We ran PW91 on Li2AuCd (Fm-3m, #225) and found that its density of states within about 0.4 eV of the Fermi level is 0.298 states/eV per atom. We ran revTPSS on BaAlSi (P-6m2, #187) and found that its density of states within about 0.4 eV of the Fermi level is 0.535 states/eV per atom. When a neutral Pt monovacancy (V_{Pt}) (site 4 of 5) in ordered PtS0.8Se1.2 (P1, #1) (simulation box of 30 atoms) is calculated with optB88-vdW, the density of states within about 0.4 eV of the Fermi level is 0.328 states/eV per atom. We ran LDA on TiTaNbC3 (P-3m1, #164) and found that its density of states within about 0.4 eV of the Fermi level is 0.309 states/eV per atom. We ran GFN1-xTB (tight binding) on As at the Se position (As_{Se}) (site 2 of 3) in Mo3ReS5Se3 (Pm, #6) (1/6 substitution) (remark: doubtful: it relaxed to a cell whose proportions differ from the given one's by over 8%) and found that its density of states within about 0.4 eV of the Fermi level is 0.213 states/eV per atom. When CoPdTe4 (P2/m, #10) (-1.6% biaxial strain in the (001) plane ({10-10} of the parent hexagonal lattice)) is calculated with PBE, the density of states within about 0.4 eV of the Fermi level is 0.424 states/eV per atom. We ran SCAN on a neutral Mg monovacancy (V_{Mg}) (10-fold site) in Mg4AlSb (R-3m, #166) (simulation box of 24 atoms) (remark: doubtful) and found that its density of states within about 0.4 eV of the Fermi level is 0.228 states/eV per atom. We ran PBE+D2 on Br substituting for S (site 2 of 5) in Ti3S5Se (P3m1) (1 in 20) and found that its density of states within about 0.4 eV of the Fermi level is 0.287 states/eV per atom. We ran PBE+D3(BJ) on F at the S position (F_{S}) in WMoO2S2 (P-6m2, #187) (1/8 substitution) (remark: doubtful: the average over energy may be far from the value at the Fermi level itself, and can even change the other way) and found that its density of states within about 0.4 eV of the Fermi level is 0.155 states/eV per atom. We ran optB86b-vdW on Pd at the Au position (Pd_{Au}) in SrAuSi3 (I4mm, #107) (at a (001) biaxial strain of +0.75% (ordered structure's axes), site fraction 1/9) and found that its density of states within about 0.4 eV of the Fermi level is 0.273 states/eV per atom. We ran PBE+D3(BJ) on ordered AuBr0.5I0.5 (Amm2, #38) and found that its density of states within about 0.4 eV of the Fermi level is 0.157 states/eV per atom. We ran rev-vdW-DF2 on P at the Se position (P_{Se}) (next to 2 Sn and 1 Ta) in TaSnS2Se2 (Pm, #6) (1/8 substitution) and found that its density of states within about 0.4 eV of the Fermi level is 0.312 states/eV per atom.